First-principles data

At the PBEsol level, the (112̄0) Ti₄CdAlC₂ surface (space group P6̄m2, hexagonal) (film thickness 4.6 Å) shows an E_surf of 2.46 J/m^2. According to r2SCAN, the (001) InBeN surface (space group Cmce, orthorhombic) (film thickness 5.0 Å) (remark: doubtful: it includes the strain energy of another functional's geometry) has an E_surf of 1.40 J/m^2. According to PBEsol, the (010) VPtNi surface (space group Imm2, orthorhombic) (film thickness 3.7 Å) (remark: doubtful: it includes the strain energy of another functional's geometry) has an E_surf of 3.00 J/m^2. According to PBE+D3(BJ), the (001) rutile SnO₂ surface (space group P4₂/mnm, tetragonal) (film thickness 4.8 Å) (remark: doubtful: it includes the strain energy of another functional's geometry) has an E_surf of 2.26 J/m^2. At the PET-OMat-S (machine-learned potential) level, the (110) HfTiGe₂Si₂ surface (space group F222, orthorhombic) (film thickness 8.6 Å) shows an E_surf of 1.74 J/m^2. According to PBE, the (001) baddeleyite-type TiO₂ surface (space group P2₁/c, monoclinic) (film thickness 5.0 Å) (remark: doubtful: the cells may differ in a second way, such as a distortion that only some of them made, so their differences needn't come from the stated change) has an E_surf of 0.50 J/m^2. When TiO2 (rutile, P42/mnm) is measured, the mean surface energy is 2.2 J/m² (surface enthalpy). According to RPBE, the (010) surface of orthorhombic PtSi (space group Pnma) (9.0 Å film) (remark: doubtful: it includes the strain energy of another functional's geometry) has an E_surf of 1.38 J/m^2. According to LDA, the (112̄0) TaNbC surface (space group P3m1, trigonal) (film thickness 6.2 Å) (remark: doubtful: it includes the strain energy of another functional's geometry) has an E_surf of 3.90 J/m^2. According to PBEsol, the (112̄0) ScCu₂N₂Cl surface (space group P6̄m2, hexagonal) (film thickness 4.8 Å) has an E_surf of 0.74 J/m^2. According to SevenNet-l3i5 (machine-learned potential), the (001) B1 AgBr surface (film thickness 14.6 Å) has an E_surf of 0.10 J/m^2. According to EAM (force field), the (100) Ni₂Cu surface (space group I4/mmm, tetragonal) (film thickness 3.7 Å) has an E_surf of 3.08 J/m^2. According to PET-OMAD-S+D3(BJ) (machine-learned potential), the (100) CsCNS surface (space group Pnma, orthorhombic) (film thickness 8.2 Å) has an E_surf of 0.23 J/m^2. At the PET-OMAD-S (machine-learned potential) level, the (112̄0) La₃ScGe₃ surface (space group P6̄m2, hexagonal) (film thickness 9.4 Å) shows an E_surf of 0.87 J/m^2. According to PBEsol, the (010) surface of MgSb2 (space group P21/m) (8.1 Å film) has an E_surf of 0.44 J/m^2. According to PBE, the (110) surface of TiZrC2 (space group P4/mmm) (6.8 Å film) has an E_surf of 1.51 J/m^2. At the LDA level, the (100) surface of orthorhombic MgGeN2 (space group Pna21) (5.5 Å film) (remark: doubtful: it includes the strain energy of another functional's geometry) shows an E_surf of 1.86 J/m^2.